r2SCAN+rVV10 predicts that Bi2Se3 [P31c] has a calculated band-gap energy of 0.94 eV. Experiment gives Bi2Se3 (tetradymite, R-3m) a band gap of 0.27 eV (298 K).
HSEsol gives ordered PbS0.4Se0.2Te0.4 [I4mm] (at 2 GPa) a calculated band-gap energy of 0.58 eV.
HSE06+D3(BJ) gives Al7As6P [R3m] a calculated band-gap energy of 2.09 eV.
HISS predicts that ordered Ga0.25Al0.75P0.5Sb0.5 [Amm2] has a calculated band-gap energy of 1.42 eV.
mBJ gives Bi2HfO6Pb [R3] (on the lattice of CaBi2HfO6) a calculated band-gap energy of 2.98 eV.
PBEsol predicts that BaLaNbO6Zn [P1] (-1% uniaxial strain along [001]) has a calculated band-gap energy of 3.19 eV.
HSE06 gives ordered SrSi0.5Ge0.5H6 [R-3m] (+2.4% biaxial strain in the (0001) plane, other dimensions held) a calculated band-gap energy of 1.92 eV.
HISS+SOC gives AgCoSb6 [R-3] a calculated band-gap energy of 0.00 eV.
HSE06 predicts that YBiTe [P4/nmm] has a calculated band-gap energy of 0.00 eV.
r2SCAN+SOC predicts that RuC [Immm] (on the lattice of RuB) has a calculated band-gap energy of 0.00 eV.
HSE06 predicts that NbS3SeSn [P3m1] (on the lattice of NbPtS3Se) has a calculated band-gap energy of 0.00 eV.
HSE06 predicts that Be2BiP3Sn2 [C2] has a calculated band-gap energy of 0.70 eV.
HSE06 predicts that HgPb5Se3Te3 [P3m1] has a calculated band-gap energy of 0.89 eV.
r2SCAN50 predicts that GeS2 [P42/nmc] (at 2 GPa) has a calculated band-gap energy of 5.11 eV. Measurements on GeS2 (amorphous) at ambient pressure find an optical gap of 3.07 eV (298 K, Tauc gap).
HSE06 gives Al2CuTi [P4/mmm] (on the lattice of TiPtAl2) a calculated band-gap energy of 0.00 eV.
r2SCAN+D4 predicts that C7H8N4S [P21] has a calculated band-gap energy of 2.90 eV.
r2SCAN+SOC gives Nb5Pb [Cmmm] (+1% biaxial strain in the (010) plane) a calculated band-gap energy of 0.00 eV.
CAM-B3LYP predicts that Sr4Li3AgTe4F4 [I-42m] (-3% uniaxial strain along [110], other dimensions held) has a calculated band-gap energy of 6.09 eV.
PBEsol predicts that Hf2SSeTe2 [Pmm2] (at 0.5 GPa) has a calculated band-gap energy of 0.00 eV.
HISS gives Ag3Al5 [Cm] a calculated band-gap energy of 0.00 eV.
LDA predicts that C6H5BrN2 [P-1] (at 2 GPa) has a calculated band-gap energy of 1.87 eV.
PBEsol gives MnFe3Al2 [Cmmm] (at 6 GPa) a calculated band-gap energy of 0.00 eV.
HSE06 gives Bi2GeO5 [Cmc21] (-2% biaxial strain in the (100) plane) a calculated band-gap energy of 3.91 eV. Experiment gives Bi2GeO5 (orthorhombic, Cmc21) an optical gap of 3.35 eV (powder, nanostructure, from absorption edge near 370 nm, nanosheet microflowers, UV-vis diffuse reflectance).
PBEsol gives Co3Fe2Ni2 [R3m] (on the lattice of Ru2Co3Ni2) a calculated band-gap energy of 0.00 eV.
HSE12s gives Hf2S4Se2Sn [P3m1] (at 2 GPa) a calculated band-gap energy of 1.21 eV.
mTASK predicts that C2N2TaZr3 [R-3m] (+2% biaxial strain in the (0001) plane, other dimensions held) has a calculated band-gap energy of 0.00 eV.
PBEsol gives Cl2HgMn [C2/m] (remark: doubtful) a calculated band-gap energy of 0.60 eV.
HSE06 predicts that Ir7Co [Fm-3m] has a calculated band-gap energy of 0.00 eV.
DD-PBE0 gives BaSrGe2Se4 [P2/m] (on the lattice of BaSrSn2Se4) a calculated band-gap energy of 1.73 eV.
HSE06 predicts that ordered HgMnS0.5Te1.5 [Pmmm] has a calculated band-gap energy of 0.00 eV.
vdW-DF2 gives ordered Cd0.5Hg0.5Se0.5Te0.5 [Pmm2] a calculated band-gap energy of 0.00 eV.
HSE12 predicts that cubic Cl6K2Re (remark: not the ground state) has a calculated band-gap energy of 3.30 eV.